Crystal & Space group & Case & Method & Remark & Substitutional energy [eV] \\
\hline
Zn2Si2P3As & C2, no. 5 & S(As) center, site fraction 1/4 & HSE06 & doubtful: it includes the strain energy of another functional's geometry & 0.72 \\
CuAl2O4 & I41/amd, no. 141 & Ge(Al) center, site fraction 1/8 & r2SCAN & - & 3.40 \\
Pd2Cu3Ga8 & Cmmm, no. 65 & Si(Ga) center (next to 4 Cu, 4 Ga and 2 Pd), site fraction 1/16 & r2SCAN & - & 0.39 \\
ZrTi2C3 & I4/mmm, no. 139 & Si(C) center (next to 2 Ti and 4 Zr), site fraction 1/15 & r2SCAN+SOC & - & 3.82 \\
Sc4Cu2GaAl & R-3m, no. 166 & Pb(Al) center, site fraction 1/4 & r2SCAN & - & 0.03 \\
MgZn2-type KAg₂ & - & rubidium at the potassium position, 1 in 12 & WC & doubtful: it includes the strain energy of another functional's geometry & 0.17 \\
Hf3TiS2Se6 & P3m1, no. 156 & As(Se) center (site 4 of 6), site fraction 1/18 & r2SCAN+D3(BJ)-ATM+SOC & doubtful: it includes the strain energy of another functional's geometry & 2.25 \\
Y2Au3Al4Sn & C222, no. 21 & Hg(Al) center (site 1 of 3), site fraction 1/12 & HSE06 & doubtful: it includes the strain energy of another functional's geometry & 1.35 \\
ordered AlAs0.5Sb0.5 & R-3m, no. 166 & Sn(Sb) center, site fraction 1/13 & HSE06 & - & 0.29 \\
In4P2AsSb & Cm & S substituting for As (site 2 of 2), 1 in 4 & LDA & doubtful: it includes the strain energy of another functional's geometry & -0.29 \\
Ti4RuAlN2 & P-6m2, no. 187 & Sb(Ru) center, site fraction 1/4 & HSE06 & doubtful & -0.47 \\
Sr2CuNi3Sb4 & C222 & Co substituting for Ni (5-fold site), 1 in 9 & PBEsol & - & 0.42 \\
LaYNi4Ga2 & P-6m2, no. 187 & Co(Ni) center (next to 3 Ga, 1 La, 3 Ni and 3 Y), site fraction 1/16 & HSE06 & - & 1.23 \\
Pt3Ni2CuAl6 & P2/m & Fe substituting for Ni, 1 in 4 & PBEsol & - & 0.53 \\
LaCu2Sb2Se2O4 & I4/mmm, no. 139 & Li(Cu) center, site fraction 1/8 & SOGGA & doubtful: it includes the strain energy of another functional's geometry & -1.23 \\
Zr5NiSb3 & P63/mcm, no. 193 & Au(Ni) center, site fraction 1/4 & AM05 & doubtful: it includes the strain energy of another functional's geometry & -0.18 \\